{"formula": "Sn2Ni3Pd3", "sg": "Pmmm, No. 47", "case": "neutral Ni-on-Pd antisite (Ni_Pd) (next to 4 Ni, 4 Pd and 4 Sn), 32-atom cell, from the pure elements", "xc": "HSE", "remark": "doubtful: it includes the strain energy of another functional's geometry", "formation enthalpy [eV]": 0.8}